DFT results

compound & system & theory & remark & activation barrier from the adsorbed reactant [eV] & energy of the transition state less that on the clean surface, both relative to the gas [eV] \\
\hline
the reaction (CH3)2NNH2* → CH3N(CH2)NH2* + H* on Ir(111) precovered with 7.8 Cl per nm² & 1.03 nm² cell & rev-vdW-DF2 & this method missed its lab check on clean surfaces' barriers; the search may have missed a lower arrangement of the layer & 0.84 & 0.59 \\